Computed values

B3LYP-D4/C-PCM with 12 explicit outer waters predicts that [Pd(C₂H₄NO₂)(OH)(H₂O)](aq) (square planar, singlet, ligand bound by 1 amine N and 1 carboxyl O; ligand, in any protonation state: glycinate) has an average Pd–N(amine) bond length of 2.017 Å, a mean coordination bond length ⟨Pd–O(carboxyl)⟩ of 2.039 Å, an average Pd–O(hydroxide) bond length of 2.001 Å, an average palladium–water bond length of 2.105 Å, a total number of HBs donated to the outer solvating waters of 5 and a number of hydrogen bonds accepted from outer-sphere water molecules of 5.